Q: What does rev-vdW-DF2 give for W interstitial impurity inside a free-standing trigonal-prismatic (2H) WSe₂ monolayer (remark: the same atoms are lower as another defect; not checked against measurements)?
A: The binding energy of the free neutral atom to the sheet (positive if bound) is 3.14 eV.

Task: estimate the RPBE result for In on Mo's site in α-MoSi2 in I4/mmm (remark: not checked against measurements).
Answer: lowest eigenvalue of the elastic dipole tensor (positive for lattice expansion) 10.4 eV, median of the three elastic dipole tensor eigenvalues (positive when the crystal tends to expand) 17.4 eV and highest principal component of the elastic dipole tensor, P_max (positive for expansion of the host) 17.4 eV

Task: estimate the rev-vdW-DF2//r2SCAN+rVV10 result for the reaction Zr(NMe2)4 → Zr(NMe2)3* + NMe2* (with further changes of bonds; Zr(NMe2)4 = tetrakis(dimethylamido)zirconium) on Cu2O(100) with 5.6 bridging OH per nm² (a model of copper's native oxide) (1.43 nm² cell) (remark: not checked against measurements; other bonds change too).
Answer: energy of the adsorbed products relative to the separated reactants, with surface annealing -1.58 eV

Task: estimate the CCSD(T)//PBE0-D3(BJ) result for the gas-phase reaction BiMe2(OtBu) → BiMe2 + OtBu (remark: not checked against measurements).
Answer: bond dissociation enthalpy at 298 K 266.1 kJ mol⁻¹

Q: What does r²SCAN give for zinc blende AlN with Mg on 16.7% of the cation sites and Ti on 16.7% of the cation sites (stress-free, one quasi-random Al32Mg8Ti8N48 cell) (remark: not checked against measurements)?
A: The total energy difference with respect to the wurtzite phase is 48.0 meV per formula unit.

Q: What does r2SCAN+rVV10 give for a shorted capacitor of tetragonal (P4mm) PbTiO3 (001) between RuO2-ended SrRuO3(001) electrodes (17 cation planes thick, ending in PbO, at -2% biaxial strain, cubic perovskite SrRuO3 strained to fit the film, abrupt single-domain model, planes counted from the interface that the polarization points away from) (remark: not checked against measurements)?
A: The layer-resolved out-of-plane cation–anion polar shift (cation layer 13) is 0.49 Å, the layer-resolved out-of-plane cation–anion polar shift (cation layer 14) is 0.38 Å, the layer-resolved out-of-plane cation–anion polar shift (cation layer 15) is 0.47 Å, the layer-resolved out-of-plane cation–anion polar shift (cation layer 16) is 0.37 Å and the layer-resolved out-of-plane cation–anion polar shift (cation layer 17) is 0.42 Å.

Task: estimate the r2SCAN+rVV10 on r2SCAN geometries result for an Cu atom dissolved interstitially in amorphous Si₃N₄ (charge q = +1, average of all cells) (remark: not checked against measurements; a learned potential made the glass; the guest binds to a flaw of the glass in some cells).
Answer: barrier for 10 Å migration out of its deepest site 2.58 eV

Task: estimate the r2SCAN+rVV10//rev-vdW-DF2 result for HCHO adsorbed on Ni/Si-terminated NiSi(010) (axes b < a < c) (remark: the same calculation in rev-vdW-DF2 missed its lab check).
Answer: adsorption energy, with more negative values meaning stronger binding -2.76 eV and formation energy referenced to gas-phase CH₄, H₂O and H₂ -0.15 eV

Task: estimate the rev-vdW-DF2 result for Cl on S's site beside Cl on S's site across the layer in free-standing monolayer 2H-MoS2 (remark: a lower bound, as the guest's own compounds aren't counted; not checked against measurements).
Answer: E_f (q = 0, Mo-rich, μ_Cl from Cl₂ gas) -0.60 eV and E_f (q = 0, S-rich, μ_Cl from Cl₂ gas) 2.07 eV

Q: What does r²SCAN give for BaPd₄B in Pnma (r2SCAN-relaxed structure, b < a < c)?
A: The areal ballistic conductance for transport normal to the (111) plane is 0.266 ×10¹⁵ S/m².

Task: estimate the r2SCAN+rVV10 result for a C atom (bonded to 2 H, O and C; one of 4 alike) of intact adsorbed Si(OEt)4 on clean (110) surface of molybdenum (adsorbed at an areal density of 0.89/nm²) (remark: partly dissociated, with a bond stretched by over 18%).
Answer: shortest C–H bond length 1.09 Å, maximum C–H bond length 1.10 Å, C-O bond distance 1.43 Å, bonded C–C distance 1.51 Å and Δz above the uppermost heavy atom of the adsorbate-free surface 3.2 Å

Task: estimate the r²SCAN result for titanium in an interstitial position (Tiᵢ) in HfZrO₄ in P1̄ (ordered phase of the alloy).
Answer: minimum Ti–O interatomic distance in charge state +4 1.84 Å, minimum Ti–O interatomic distance in charge state +3 1.90 Å, minimum Ti–O interatomic distance in charge state +2 1.92 Å and minimum Ti–O interatomic distance in charge state +1 2.01 Å